DFT results

formula & space group & case & method & I–Al nearest-neighbour bond length for charge +1 [Å] & off-center displacement of I (charge state +1) [Å] & I–Al nearest-neighbour bond length for charge 0 [Å] & off-center displacement of I (charge state 0) [Å] \\
\hline
Al4Sb3As & P-43m & I incorporated on the As sublattice (IAs), an ordered alloy & DD-RSH-CAM & 2.84 & 0.06 & 2.84 & 0.07 \\